## calcium lanthanum gallium sulfide (Ca2LaGaS5) (Pnma)
r2SCAN results
theoretical band gap: 2.07 eV

## magnesium titanium oxide (Mg5TiO6) (P31m), spin-restricted
r2SCAN results
theoretical band gap: 0.25 eV

## copper ruthenium oxide (CuRu2O6) (Pbcn)
r2SCAN+U results
theoretical band gap: 0.56 eV

## ScSi2O6 (P-1)
r2SCAN results
theoretical band gap: 4.06 eV